[hybrid DFT (HSE06)] AlInN2 (space group Cmmm): energy of mixing from AlN and InN in the P42/mnm structure = 46.66 meV/atom